Computed values

## Si(100)-(2×1), with one H on each dimer atom, reaction Si-H* + Si(NMe2)4 → Si-Si(NMe2)3* + HNMe2 (ligand exchange on a hydrogen-ended surface), 1.18 nm² cell
RPBE//r2SCAN+rVV10 results
remark: not checked against measurements; a higher saddle may lie on the way; the saddle covers only part of the step
Ea (from the adsorbed state): 2.63 eV
saddle-point energy relative to the reactant asymptote: 3.07 eV
reverse activation barrier Ea,r with respect to the adsorbed products: 1.91 eV
overall activation energy (maximum energy increase from any state to any later state, including desorption): 3.07 eV